Crystal & Symmetry & Case & Functional & Remark & Result \\
\hline
tetragonal Cr1 Ru6 Ti1 & P4/mmm & - & PBEsol+SOC & - & DOS near E$_{F}$ (about ±0.4 eV) 1.117 states/eV per atom \\
FeB-type zirconium monogermanide & - & - & PBEsol & - & DOS near E$_{F}$ (about ±0.4 eV) 0.312 states/eV per atom; highest phonon frequency at q = 0 for the cell used in the calculation 262.9 cm-1 \\
cubic Co3 Ge1 & Pm-3m & - & BLYP & - & DOS near E$_{F}$ (about ±0.4 eV) 1.612 states/eV per atom; spin polarization P close to the Fermi level -65.64 %; maximum local spin moment 1.071 μB \\
monoclinic Nb1 S4 W1 & P2/m & - & r²SCAN+D3(BJ) & - & DOS near E$_{F}$ (about ±0.4 eV) 0.453 states/eV per atom; highest phonon frequency at q = 0 for the cell used in the calculation 412.4 cm-1 \\
hexagonal Al1 As3 In2 & P6$_{3}$22 & - & PBEsol+D3(BJ) & - & DOS near E$_{F}$ (about ±0.4 eV) 0.368 states/eV per atom; formation energy referenced to the P63/mmc phases of AlAs and InAs 55.93 meV per atom \\
tetragonal Al6 Cu2 Pt3 Rh1 & I4mm & (001) biaxial strain, ε = +2% & PBEsol & - & DOS near E$_{F}$ (about ±0.4 eV) 0.363 states/eV per atom; direction-averaged in-plane stress σ$_{ip}$ (positive for tension) 3.655 GPa \\
VZr3Ti2N6 & P-3m1 & on the lattice of HfZr3Ti2N6 & r²SCAN+SOC & - & DOS near E$_{F}$ (about ±0.4 eV) 0.509 states/eV per atom \\
tetragonal Au3 Sb1 Se4 & I-42m & - & vdW-DF2 & - & DOS near E$_{F}$ (about ±0.4 eV) 0.647 states/eV per atom \\
MnCo3Ga2 & P2/m & - & HSE06 & doubtful: it relaxed to a cell whose proportions differ from the given one's by over 8% & DOS near E$_{F}$ (about ±0.4 eV) 0.289 states/eV per atom; spin polarization P close to the Fermi level -19.04 %; maximum local spin moment 4.003 μB \\
Hf6NbCr2In3 & Cmmm & - & HSEsol & - & DOS near E$_{F}$ (about ±0.4 eV) 0.455 states/eV per atom; formation energy referenced to the P4/mmm phases of Hf$_{2}$CrIn and Hf$_{2}$NbIn 23.74 meV per atom \\
orthorhombic Ca4 Ga2 Ir1 Ru3 Si2 & Fmm2 & - & PBEsol & - & DOS near E$_{F}$ (about ±0.4 eV) 0.528 states/eV per atom; VRH shear modulus G 36.09 GPa; modulus of elasticity (Hill average) 90.79 GPa; highest phonon frequency at q = 0 for the cell used in the calculation 382.2 cm-1; formation energy referenced to the P4mm phases of Ca$_{2}$Ir$_{2}$GaSi and Ca$_{2}$Ru$_{2}$GaSi -12.05 meV per atom; polycrystalline Poisson's ratio ν (Hill average) 0.258 \\
monoclinic Ag2 Au4 Ba1 Sr1 Zn4 & C2/m & at a pressure of 1.5 GPa & r²SCAN+SOC & - & DOS near E$_{F}$ (about ±0.4 eV) 0.330 states/eV per atom \\
cubic Hf1 Ni4 Ti1 & F-43m & - & vdW-DF2 & - & DOS near E$_{F}$ (about ±0.4 eV) 1.214 states/eV per atom \\
orthorhombic In3 Ru6 Ta2 Zr1 & Cmmm & - & AM05 & - & DOS near E$_{F}$ (about ±0.4 eV) 0.261 states/eV per atom \\
orthorhombic Al2 Co2 Ge1 Si1 & Imma & - & r²SCAN+rVV10 & - & DOS near E$_{F}$ (about ±0.4 eV) 0.338 states/eV per atom; spin polarization P close to the Fermi level 26.26 %; maximum local spin moment 0.612 μB \\
Ta2TiSi3C6 & P3m1 & - & TM & - & DOS near E$_{F}$ (about ±0.4 eV) 0.306 states/eV per atom \\
monoclinic In3 Se2 & C2/m & - & r²SCAN & - & DOS near E$_{F}$ (about ±0.4 eV) 0.248 states/eV per atom \\
cubic Co1 Ge1 Li1 Ni1 & F-43m & - & HISS & - & DOS near E$_{F}$ (about ±0.4 eV) 0.291 states/eV per atom; formation energy referenced to the Fm-3m phases of LiCo$_{2}$Ge and LiNi$_{2}$Ge 7.353 meV per atom \\
tetragonal Te2 Y1 & P4/nmm & - & optPBE-vdW & doubtful & DOS near E$_{F}$ (about ±0.4 eV) 0.183 states/eV per atom \\
monoclinic Ag3 Se2 Te4 Tl3 & C2/m & - & HSE06 & - & DOS near E$_{F}$ (about ±0.4 eV) 0.463 states/eV per atom \\
orthorhombic Al3 As2 Ga1 N2 & Cmm2 & - & HISS & - & DOS near E$_{F}$ (about ±0.4 eV) 0.068 states/eV per atom \\
Sb2AsP9 & P1 & - & MS0 & - & DOS near E$_{F}$ (about ±0.4 eV) 0.171 states/eV per atom \\
BaCaCu4Si4N2 & Cmmm & - & HSE12 & - & DOS near E$_{F}$ (about ±0.4 eV) 0.228 states/eV per atom; highest phonon frequency at q = 0 for the cell used in the calculation 993.8 cm-1 \\
rhombohedral Hf3 Mo1 N6 W2 & R32 & - & AM05 & - & DOS near E$_{F}$ (about ±0.4 eV) 0.416 states/eV per atom \\
monoclinic Bi2 S3 Sb1 Sc6 & C2/m & +0.8% axial strain in the [010] direction & r²SCAN+D3(BJ)-ATM+SOC & - & DOS near E$_{F}$ (about ±0.4 eV) 0.483 states/eV per atom; energy relative to the unstrained structure 0.482 meV per atom; uniaxial stress σ (positive in tension) 0.859 GPa \\
La2NiPdMn2Ge4 & C222 & - & PBEsol & - & DOS near E$_{F}$ (about ±0.4 eV) 0.649 states/eV per atom; spin polarization P close to the Fermi level -1.79 %; VRH shear modulus G 52.14 GPa; modulus of elasticity (Hill average) 134.6 GPa; highest phonon frequency at q = 0 for the cell used in the calculation 256.1 cm-1; maximum local spin moment 3.185 μB \\
trigonal Mo1 Si5 Sn6 & P3m1 & - & HISS & - & DOS near E$_{F}$ (about ±0.4 eV) 0.105 states/eV per atom; spin polarization P close to the Fermi level 10.54 %; maximum local spin moment 2.401 μB \\
cubic S1 Te1 W1 & F-43m & - & mBEEF & - & DOS near E$_{F}$ (about ±0.4 eV) 0.638 states/eV per atom \\
tetragonal Cu4 Mg2 Pt1 Rh1 & I4/mmm & - & PBEsol & - & DOS near E$_{F}$ (about ±0.4 eV) 0.356 states/eV per atom; VRH shear modulus G 65.91 GPa; modulus of elasticity (Hill average) 172.0 GPa; highest phonon frequency at q = 0 for the cell used in the calculation 335.8 cm-1; formation energy referenced to the P4/mmm phases of MgRhCu$_{2}$ and MgPtCu$_{2}$ -0.745 meV per atom; polycrystalline Poisson's ratio ν (Hill average) 0.305 \\
monoclinic Au1 Ni2 Zn1 & C2/m & - & vdW-DF-cx & - & DOS near E$_{F}$ (about ±0.4 eV) 1.151 states/eV per atom; maximum local spin moment 0.002 μB \\
tetragonal Al5 Ir1 & I4/mcm & - & r²SCAN+rVV10 & - & DOS near E$_{F}$ (about ±0.4 eV) 0.267 states/eV per atom \\
WV3S8 & P-6m2 & on the lattice of WMo3S8 & r²SCAN+D3(BJ) & - & DOS near E$_{F}$ (about ±0.4 eV) 0.201 states/eV per atom; spin polarization P close to the Fermi level -54.43 %; maximum local spin moment 0.964 μB \\